ωB97M-V/SMD//B3LYP-D4 predicts that the H₃PO₄-assisted Si-O hydrolysis step in aqueous etching of SiO₂ (modeled by the Si(OSiH₃)₂Cl-OSiH₃ cluster) (plus 3 explicit H2O, etchant conc. 1 M, proceeding associatively) (remark: this method missed its lab check) has a ΔG of the reactant complex vs. separated reactants (25 °C) of 30.5 kJ mol⁻¹, a ΔG(IM2) relative to isolated reactants (adduct, T = 25 °C) of 45.5 kJ mol⁻¹ and a ΔG‡ for Si-O bond cleavage via TS3 measured from the separated reactants at 25 °C of 56.7 kJ mol⁻¹.
ωB97M-V/SMD//B3LYP-D4 gives the aqueous cleavage of the Si-O bond of Si(CH3)(OH)2-OSiH3 (a cluster model of a low-k organosilicate) by acid hydrolysis with H3O⁺ (2 further explicit waters, etchant at 1 mol/L, associative path) (remark: this method missed its lab check; probably too high, as the hydronium must stay beside the bond) a ΔG of the reactant complex vs. separated reactants (25 °C) of 22.7 kJ mol⁻¹, a G(TS1) − G(separated reactants) for Si–O bond formation with H transfer at 25 °C of 79.4 kJ mol⁻¹, a Gibbs energy of the addition intermediate at 25 °C measured from the isolated reactants of 72.9 kJ mol⁻¹, a relative Gibbs energy of TS2 (Si-O cleavage and H transfer, 25 °C, separated reactants = 0) of 86.8 kJ mol⁻¹ and a ΔGPC relative to isolated reactants (T = 25 °C) of 47.6 kJ mol⁻¹.
r2SCAN-D4/SMD//B3LYP-D4 predicts that the aqueous cleavage of the Sn-O bond of Sn(CH3)2(OH)-OSn(OH)2CH3 (a cluster model of a tin-oxo resist) by HF2⁻ (3 further explicit waters, etchant at 1 mol/L, a path on which the metal first binds the new group) (remark: this method missed its lab check; includes the metal's uptake of water; the metal may hold too few waters; forms with a further bridge, which can be much lower, were left out) has a ΔG of the reactant complex vs. separated reactants (25 °C) of -5.8 kJ mol⁻¹, a G(TS1) − G(separated reactants) for Sn–F bond formation with H transfer at 25 °C of 1.9 kJ mol⁻¹, a ΔG for forming the first intermediate, with the bond unbroken and a new non-water ligand on the metal, from the separate reactants at 25 °C of -29.8 kJ mol⁻¹, a relative Gibbs energy ΔG of INT2 (bond uncleaved, incoming non-water group bound to the metal, 25 °C, separated reactants as zero) of -46.5 kJ mol⁻¹, a G(TS3, 2 H transfers) − ΣG(isolated reactants) at 25 °C of -14.4 kJ mol⁻¹ and an IM3 free energy (ΔG) measured from the separate reactants at 25 °C with a new group other than water attached to the metal before bond cleavage of -50.0 kJ mol⁻¹.
ωB97M-V/SMD//B3LYP-D4 gives the NH₃-assisted Ge-Si hydrolysis step in aqueous etching of SiGe (modeled by the GeH₃-SiH₃ cluster) (reactants plus 3 explicit H2O, etchant conc. 1 M, direct non-adduct route) (remark: this method missed its lab check) a ΔG of the reactant complex vs. separated reactants (25 °C) of 29.1 kJ mol⁻¹, a ΔG of the intermediate vs. separated reactants (bond broken, new group bound to the center, 25 °C) of 136.8 kJ mol⁻¹, a Gibbs free energy of the second transition state (H transfer) relative to the separated reactants at 25 °C of 148.4 kJ mol⁻¹ and a ΔGPC relative to isolated reactants (T = 25 °C) of 24.3 kJ mol⁻¹.